Computed values

According to PBE0-D3(BJ), gaseous CH3CH2N(CH3)CH3 has a dipole moment (magnitude) of 0.49 D, a HOMO energy level of -6.18 eV, a calculated E_LUMO − E_HOMO of 6.03 eV, a zero-point energy of 390.9 kJ/mol and a standard-state entropy at 298 K of 333 J/(mol K). According to ωB97X-D3(BJ), gaseous Mo(OC6H5)(N(CH3)2)3 has a magnitude of the dipole moment of 2.41 D. According to ωB97X-D3(BJ), gaseous PtH(CH3)2I(CO) (remark: a species has a lower, rearranged form) has a magnitude of the dipole moment of 4.35 D. According to ωB97X-D3(BJ), gaseous RuH(CH3)2Cp(CO) (remark: a species has a lower, rearranged form) has a magnitude of the dipole moment of 2.95 D. At the ωB97X-D3(BJ) level, gaseous Mo(OOH)F4 shows a magnitude of the dipole moment of 2.51 D. At the ωB97X-D3(BJ) level, gaseous RhHCpBr(CO) shows a magnitude of the dipole moment of 5.66 D. At the ωB97X-D3(BJ) level, gaseous W(CH3O)2Cl4 shows a magnitude of the dipole moment of 1.73 D. At the ωB97X-D3(BJ) level, gaseous BBr2OCH2CH3 shows a magnitude of the dipole moment of 2.85 D. At the rev-vdW-DF2 level, gaseous C8H20Sb2 (SMILES C[CH2][Sb]([CH2]C)[Sb]([CH2]C)[CH2]C) (from the crystal with space group P21/c, 4 formula units per primitive cell) (remark: the crystal's bond lengths may be wrong, to judge by measurements) shows a dipole moment magnitude of 0.54 D, a smallest harmonic vibrational wavenumber ν̃_min of 31 cm⁻¹, a mean Sb-Sb bond length of 2.871 Å and a Sb-C bond length (avg.) of 2.212 Å. At the ωB97X-D3(BJ) level, gaseous Rh(MeCp)Cl2 shows a magnitude of the dipole moment of 8.83 D. According to ωB97X-D3(BJ), gaseous Mo(CH3)4Cl has a magnitude of the dipole moment of 1.08 D. According to ωB97X-D3(BJ), gaseous Ga(GeH2F)F2 has a magnitude of the dipole moment of 3.05 D.